With hybrid DFT (HSE06), we obtain for MnFe5(PO4)6 (P1) a computed band gap of 2.4 eV.

With r²SCAN+U+rVV10, we obtain for TlCuScBr<sub>6</sub> (C2, monoclinic) a computed band gap of 0.8 eV.

Calculations on CsBiSnCl<sub>6</sub> (P312, trigonal) with r²SCAN+rVV10 yield a computed band gap of 3.2 eV.

With hybrid DFT (HSE06), we obtain for Pr$_2$S$_5$U (No. 62) (remark: 4f levels left out) a computed band gap of 1.5 eV.

With hybrid DFT (HSE06), we obtain for C12H8Br2CuN2O5 (P-1) a computed band gap of 3.9 eV.

Calculations on CuFeAlSe4 (P4122) with DFT (r2SCAN) yield a computed band gap of 0.0 eV.

With hybrid DFT (HSE06), we obtain for C7H5FO2 (P21/c) a computed band gap of 4.4 eV.

Calculations on Ti<sub>5</sub>Fe<sub>4</sub>Ga (P4/mmm, tetragonal) with DFT (r2SCAN) yield a computed band gap of 0.0 eV.

Calculations on Tl<sub>2</sub>CoNp<sub>3</sub>O<sub>12</sub> (C2/m, monoclinic) with hybrid DFT (HSE06) yield a computed band gap of 2.7 eV.

With DFT (r2SCAN), we obtain for Ni<sub>2</sub>RhTe<sub>2</sub> (P2<sub>1</sub>/m, monoclinic) a computed band gap of 0.0 eV.

Calculations on Cu<sub>3</sub>TeS<sub>3</sub>Cl (R3m, rhombohedral) with hybrid DFT (HSE06) yield a computed band gap of 1.9 eV.

Calculations on AcScO2Se (P4mm) with hybrid DFT (HSE06) yield a computed band gap of 3.7 eV.

With hybrid DFT (HSE06), we obtain for Mg2HgGe (Fm-3m) a computed band gap of 0.0 eV.

With hybrid DFT (HSE06), we obtain for Hf<sub>2</sub>ON<sub>2</sub> (P1, triclinic) a computed band gap of 2.0 eV.

With DFT (r2SCAN), we obtain for NaRh<sub>2</sub>SiP (I4mm, tetragonal) a computed band gap of 0.0 eV.

Calculations on Ti<sub>5</sub>Mo<sub>4</sub>Zn (P4/mmm, tetragonal) with DFT (r2SCAN) yield a computed band gap of 0.0 eV.

With hybrid DFT (HSE06), we obtain for Li<sub>2</sub>AgP<sub>2</sub>O<sub>7</sub> (C2/c, monoclinic) a computed band gap of 2.4 eV.

With DFT (r2SCAN), we obtain for manganese(II) iodate (P2<sub>1</sub>, monoclinic) a computed band gap of 2.0 eV.

Calculations on V2RuB2 (Cmmm) with DFT (r2SCAN) yield a computed band gap of 0.0 eV.

Calculations on Fr2AuCl4 (P4/mmm) with hybrid DFT (HSE06) yield a computed band gap of 1.8 eV.

With hybrid DFT (HSE06), we obtain for CrNbVO<sub>6</sub> (P4<sub>2</sub>nm, tetragonal) a computed band gap of 2.2 eV.

With hybrid DFT (HSE06), we obtain for Rb<sub>3</sub>CuMg<sub>2</sub>Br<sub>9</sub> (C2/m, monoclinic) a computed band gap of 1.2 eV.

Calculations on palladium phosphide sulfide (Pca2<sub>1</sub>, orthorhombic) with hybrid DFT (HSE06) yield a computed band gap of 0.0 eV. Experimentally, PdPS (Pbcn) has an optical gap of 1.38 eV (single crystal, 298 K, optical transmission).

Calculations on Co3Mn2Cr3O16 (Cm) with r²SCAN+U yield a computed band gap of 0.5 eV.

With hybrid DFT (HSE06), we obtain for Yb<sub>2</sub>RhIrO<sub>6</sub> (C2/m, monoclinic) a computed band gap of 1.9 eV.

Calculations on Tl<sub>2</sub>PaSb<sub>2</sub>S<sub>6</sub> (C2/m, monoclinic) with hybrid DFT (HSE06) yield a computed band gap of 1.7 eV.

With r²SCAN+rVV10, we obtain for CsRb<sub>2</sub>Br<sub>3</sub> (P-3m1, trigonal) a computed band gap of 4.8 eV.

Calculations on Cu$_2$PrBa$_2$TlO$_7$ (No. 123) with hybrid DFT (HSE06) (remark: 4f levels left out) yield a computed band gap of 2.4 eV.

Calculations on ReC<sub>2</sub>O<sub>2</sub>I<sub>2</sub> (R-3, rhombohedral) with hybrid DFT (HSE06) yield a computed band gap of 1.7 eV.

With DFT (r2SCAN), we obtain for Sr<sub>2</sub>Ag<sub>4</sub>AuZn<sub>3</sub> (P-4m2, tetragonal) a computed band gap of 0.0 eV.

Calculations on Ba2Au3Sn (Imm2) with DFT (r2SCAN) yield a computed band gap of 0.0 eV.

With DFT (r2SCAN), we obtain for CeIrPtSi<sub>2</sub> (P4/nmm, tetragonal) a computed band gap of 0.0 eV.